First-principles data

* V_Ga + H near the Al2O3/In0.5Ga0.5As(001) interface with As termination, top interface Al2O3/In0.5Ga0.5As(001) with As termination, no. 1, 5.4 Å on the In0.5Ga0.5As side: DFT (r2SCAN) (remark: one site in one model; the defect moves or rebonds away from this site; not checked against measurements) binding energy (positive if bound) relative to interstitial H 9.1 Å into the In0.5Ga0.5As (Fermi level at the VBM of In0.5Ga0.5As) 0.55 eV, binding energy (positive if bound) relative to interstitial H 9.1 Å into the In0.5Ga0.5As (Fermi level at mid-gap of In0.5Ga0.5As) 0.85 eV, binding energy (positive if bound) relative to interstitial H 9.1 Å into the In0.5Ga0.5As (Fermi level at the CBM of In0.5Ga0.5As) 1.23 eV